## orthorhombic Al3GaP3Sb in Pmm2, no. 25
PET-OMAD-S (machine-learned potential) results
Debye temperature ΘD from the average sound velocity: 382.9 K

## orthorhombic O2Sr in Immm, no. 71, uniaxial [100] strain of -2%
HSE06 results
longest O bond length in the first coordination shell: 1.477 Å
mean ε_trans: 0.751 %